Simulation summary

We ran PBE0-D3(BJ) on r2SCAN+rVV10 geometries on the reaction As-As + HCl → As-Cl + H-As of one molecule with one As-As bond in As2Se3 in the amorphous state (one 2.48 Å bond taken as representative, with the attacked As bonded to 2 Se and 1 As and the leaving As bonded to 2 Se and 1 As at angles of 97° and 102° to the bond) (remark: not checked against measurements; a learned potential made the glass) and found that its insertion energy of the intact molecule from the gas phase to a site beside the bond in the empty glass is -0.26 eV.

When the reaction W-O + H2 → W-H + H-O of one molecule with one W-O bond in WO3 in the amorphous state (representative W–O bond, 1.69 Å long, attacked W 5-coordinated by O, leaving O 1-coordinated by W) is calculated with PBE0-D3(BJ) on r2SCAN+rVV10 geometries (remark: not checked against measurements; a learned potential made the glass; its cells are open ones, with large voids; the search is unsure in glasses with a metal), the insertion energy of the intact molecule from the gas phase to a site beside the bond in the empty glass is -0.08 eV.